Computed values

We ran r2SCAN on rhombohedral Sc2GeN in R-3m and found that its reflectance at a wavelength of 450 nm is 52 %, its reflectance at a wavelength of 550 nm is 54 %, its reflectance at a wavelength of 633 nm is 52 % and its reflectance at a wavelength of 650 nm is 52 %.

When Mg5Ag6 in Immm is calculated with r2SCAN, the reflectance at a wavelength of 450 nm is 83 %, the reflectance at a wavelength of 550 nm is 83 %, the reflectance at a wavelength of 633 nm is 82 % and the reflectance at a wavelength of 650 nm is 83 %.

When monoclinic ZrTiC in C2/m is calculated with r2SCAN, the reflectance at a wavelength of 450 nm is 37 %, the reflectance at a wavelength of 550 nm is 42 %, the reflectance at a wavelength of 633 nm is 46 % and the reflectance at a wavelength of 650 nm is 48 %.

When trigonal Ag8AuF6 in P-3 is calculated with r2SCAN, the reflectance at a wavelength of 450 nm is 18 %, the reflectance at a wavelength of 550 nm is 21 %, the reflectance at a wavelength of 633 nm is 18 % and the reflectance at a wavelength of 650 nm is 18 %.